Simulation summary

Formula	Symmetry	Theory	Static dielectric constant
tetragonal MgHfN₂	I4₁/amd, tetragonal	r2SCAN	42
orthorhombic CaNb₂O₄	Pbcm, orthorhombic	PBE0	12
hexagonal CsTlO₂	P6₃/mmc, hexagonal	r2SCANh	15
orthorhombic La₂ZrO₅	Pnma, orthorhombic	r2SCAN	27
orthorhombic InBr₂	Pnna, orthorhombic	r2SCANh	15
monoclinic Ti₂Si₂O₇	C2/m, monoclinic	HSE06	9
gamma-LiFeO2	I41/amd	r2SCAN+U, with HSE06's ε∞	28
AgMg2GaTe4	I-42m	r2SCAN+rVV10	9